Q: What does GGA-PBEsol give for trigonal RaMgAsH (P3m1, #156) (remark: without LO-TO splitting)?
A: The highest optical phonon frequency at Γ is 946 1/cm.

Task: estimate the r²SCAN result for MgGa2Se2Te2 (C2) (+1% biaxial strain in the (100) plane).
Answer: average volume per atom 29.4 A^3/atom

Q: What does optB88-vdW give for monoclinic NaTlCdSe2 (C2/m, #12)?
A: The E_f is -0.77 eV per atom.

Task: estimate the r²SCAN result for orthorhombic In3P2As (C222, #21).
Answer: average volume per atom 26.6 A^3/atom

Task: estimate the mBJ result for orthorhombic Al2B4N3P3 (C222, #21) (uniaxial strain ∥ [100]: -1.5%).
Answer: calculated bandgap energy 1.19 eV

Task: estimate the GGA-PBEsol result for Ti2ZrAl6 (P6/mmm).
Answer: density of states within about 0.2 eV of the Fermi energy 0.774 states/eV per atom, G_VRH 61.32 GPa, Young's modulus (Voigt–Reuss–Hill average) 155.8 GPa, elastic modulus C11 186.0 GPa, elastic modulus C12 92.93 GPa and elastic modulus C13 68.69 GPa

Q: What does MACE-MPA-0 (machine-learned potential) give for trigonal MgRh2O6 (P-31m, #162)?
A: The G_VRH is 57.93 GPa, the Young's modulus (Voigt–Reuss–Hill average) is 148.5 GPa, the elastic modulus C11 is 240.4 GPa, the elastic modulus C12 is 86.58 GPa, the elastic modulus C13 is 75.82 GPa and the elastic modulus C33 is 123.5 GPa.

Q: What does LDA give for cubic GeS2 (Pa-3, #205)?
A: The calculated bandgap energy is 0.00 eV.
In experiments on GeS2 (phase not stated), the band gap is 3.4 eV.

Q: What does HSE06 give for hexagonal-diamond Ge (P63/mmc, #194) (uniaxial strain ∥ [1-100]: -1%)?
A: The calculated bandgap energy is 0.33 eV.

Task: estimate the optB88-vdW result for tetragonal YCuNiP2 (I-4m2, #119) (lattice parameters set to CaCuNiP2 values).
Answer: density of states within about 0.2 eV of the Fermi energy 0.470 states/eV per atom

Task: estimate the LDA result for tetragonal Y2AsN (P4/mmm, #123) (at 5 GPa).
Answer: average volume per atom 18.0 A^3/atom

Q: What does GGA-PBEsol give for NiO (P42/mmc)?
A: The lowest Γ-point phonon frequency excluding acoustic modes (imaginary reported as negative) is 215.8 1/cm.